First-principles data

At the r2SCAN level, Ir3Ru on amorphous ZrO2 (remark: a learned potential made the glass) shows a vacuum WF of the gate electrode with the dielectric removed of 4.946 eV and a work of separation with slabs frozen at the interface geometry of 2.135 J/m².
According to r2SCAN+rVV10, a Cr$_3$C(011) [Pnma]/NiSb(10-10) [P6$_3$/mmc] junction has a work of separation (WoS) of 3.04 J/m², a minimum atom–atom distance between film and substrate of 2.48 Å and an interfacial contact potential of -0.51 eV.
At the HSE06 + spin-orbit coupling level, the junction between MgTe$_{0.125}$S$_{0.875}$ and Mg$_{0.375}$Cd$_{0.625}$Se, coherently strained to (001)-oriented InP shows a conduction band offset (Mg0.375Cd0.625Se relative to MgTe0.125S0.875) of -0.998 eV, a valence band offset (MgTe0.125S0.875 relative to Mg0.375Cd0.625Se) of -0.332 eV, a calculated E$_g$(MgTe0.125S0.875) of 3.386 eV and a calculated E$_g$(Mg0.375Cd0.625Se) of 2.056 eV.
At the a dielectric-dependent hybrid + spin-orbit coupling level, BiScO3/YSc0.75In0.25O3 on BiScO3(001) shows a valence band offset (BiScO$_3$ relative to YSc$_{0.75}$In$_{0.25}$O$_3$) of 0.840 eV, a calculated E$_g$(BiScO$_3$) of 3.488 eV and a calculated E$_g$(YSc$_{0.75}$In$_{0.25}$O$_3$) of 6.437 eV.
According to r2SCAN, Au$_3$Cu/β-Ga$_2$O$_3$(100) has an interface energy of 1.39 J/m².
At the r2SCAN with HSE06 band edges level, PdCu$_3$/4H-SiC(0001) (remark: this method failed its lab check) shows an n-type SBH of 1.59 eV and a p-type SBH of 1.54 eV.
According to r2SCAN, Cl in an interstitial site at the interface between NiSi(100) and the Si(111) substrate (sheet concentration of 1.3×10¹⁴ atoms/cm²) (remark: another sort of site lies lower; a lone dopant may differ; an idealized interface; this method failed its lab check) has an electron Schottky barrier height shift, doped minus undoped of 0.15 eV.
At the r2SCAN level, CoSi/AlN(000-1) shows an interface energy of 2.36 J/m².
According to r2SCAN+rVV10, an YTaO$_4$(001) [P2/c]/Bi$_2$Te$_3$(0001) [R-3m] junction has a work of separation (WoS) of 0.32 J/m², a minimum atom–atom distance between film and substrate of 3.16 Å and an interfacial dipole of 0.30 eV.
At the r2SCAN+rVV10 with HSE06 band edges level, F-43m AlP(100) on P212121 BaSiO3(001) shows a valence band offset (AlP relative to BaSiO$_3$) of 3.05 eV and a conduction band offset (AlP relative to BaSiO$_3$) of -1.15 eV.
According to r2SCAN+rVV10, P63/mmc Hf(10-10) on Cmc21 Si2N2O(110) has a minimum atom–atom distance between film and substrate of 2.13 Å and an interfacial dipole of -0.24 eV.
At the r2SCAN+rVV10 level, a LaOF(101) [P4/nmm]/ML MoTe$_2$ junction (remark: this method missed its lab check) shows a high-frequency relative permittivity ε$_∞$ of the film normal to the interface of 3.41.
According to r2SCAN with HSE06 band edges, NiZn/ZnTe(110) (remark: this method failed its lab check) has an n-type SBH of 1.16 eV and a p-type SBH of 0.80 eV.
According to r2SCAN, Nb/ZnS(110) has an interface energy of 0.14 J/m².
At the r2SCAN level, Al$_2$Si$_2$O$_7$ on Ge (remark: a learned potential made the glass; this method failed its lab check) shows a volumetric mass density of the gate dielectric of 2.375 g/cm³ and an electronic dielectric constant of the gate insulator of 2.264.
At the r2SCAN+rVV10 with HSE06 band edges level, the ML PbI$_2$/Cd(10-10) interface (remark: this method failed a lab check: a barrier's change between two contacts, against spectra) shows a p-type SBH of 2.768 eV.
At the HSE06 + spin-orbit coupling level, the junction between ZnTe and Zn$_{0.625}$Cd$_{0.25}$Mg$_{0.125}$Se$_{0.5}$Te$_{0.5}$, coherently strained to (001)-oriented ZnTe shows a conduction band offset (Zn$_{0.625}$Cd$_{0.25}$Mg$_{0.125}$Se$_{0.5}$Te$_{0.5}$ relative to ZnTe) of -0.592 eV, a valence band offset (ZnTe relative to Zn$_{0.625}$Cd$_{0.25}$Mg$_{0.125}$Se$_{0.5}$Te$_{0.5}$) of 0.365 eV, a calculated E$_g$(ZnTe) of 1.989 eV and a calculated E$_g$(Zn$_{0.625}$Cd$_{0.25}$Mg$_{0.125}$Se$_{0.5}$Te$_{0.5}$) of 1.763 eV.
At the r2SCAN+rVV10 with HSE06 band edges level, Immm Li2PdO2(001) on Pnma GeS(100) shows a valence band offset (Li$_2$PdO$_2$ relative to GeS) of -0.81 eV and a conduction band offset (Li$_2$PdO$_2$ relative to GeS) of 0.74 eV.
At the r2SCAN+rVV10 level, a Sb(0001) [R-3m]/SrTiO$_3$(110) [Pm-3m] junction shows a minimum atom–atom distance between film and substrate of 3.12 Å and an interfacial dipole of 0.15 eV.
According to r2SCAN+rVV10, a LaOBr(001) [P4/nmm]/RuAl(100) [Pm-3m] junction (remark: this method missed its lab check) has a static relative permittivity of the film normal to the interface of 11.1.
At the a dielectric-dependent hybrid + spin-orbit coupling level, the junction between Pb0.5Sr0.5TiO3 and SrTiO3, coherently strained to (001)-oriented Pb0.5Sr0.5TiO3 (remark: this method failed a lab check: barrier for electrons) shows a conduction band offset (SrTiO3 relative to Pb0.5Sr0.5TiO3) of 0.061 eV.
According to r2SCAN, Si in Co at 700 K has a grain boundary segregation free energy of -0.325 eV, a ΔE$_{seg}$ (deepest site) of -0.476 eV and a solute relaxation volume of -0.064 Å³.
According to r2SCAN+rVV10, a CuSe$_2$(101) [Pnnm]/RuAs$_2$(101) [Pnnm] junction has a minimum atom–atom distance between film and substrate of 2.46 Å and an interfacial dipole of 0.28 eV.
At the r2SCAN with HSE06 band edges level, CoSi$_2$/Si(001), with Ca segregated at the interface (remark: this method failed its lab check) shows an n-type SBH of 0.35 eV and a p-type SBH of 0.77 eV.